Calculations on barium fluorotitanate (space group R-3m) with r2SCAN yield a magnetic moment of 0.00 μB/atom.
With PBEsol, we obtain for Hf2N2Po (space group P-3m1) a magnetic moment of 0.00 μB/atom.
With r2SCAN, we obtain for TlVO₂(SeO₃) (space group Pna2₁) a magnetic moment of 0.00 μB/atom.
Calculations on thorium oxide telluride (space group P4/nmm) with LDA yield a magnetic moment of 0.00 μB/atom.
Calculations on LuCo₂SiC (space group Cmcm) with r2SCAN yield a magnetic moment of 0.00 μB/atom.
With r2SCAN, we obtain for MgMoO3 (space group P-1) a magnetic moment of 0.00 μB/atom.
With r2SCAN, we obtain for Rh₃Zn₂Ge (space group P-3m1) a magnetic moment of 0.00 μB/atom.
With r2SCAN, we obtain for HfIr₂Pt (space group P-3m1) a magnetic moment of 0.00 μB/atom.
With r2SCAN, we obtain for La₂Pa₆As₇ (space group Fm-3m) a magnetic moment of 0.00 μB/atom.
With r2SCAN, we obtain for Pd5B (space group Cmcm) a magnetic moment of 0.00 μB/atom.
Calculations on ScIr2 (space group P63/mmc) with r2SCAN yield a magnetic moment of 0.00 μB/atom.
Calculations on TiTaC₂ (space group R-3m) with r2SCAN yield a magnetic moment of 0.00 μB/atom.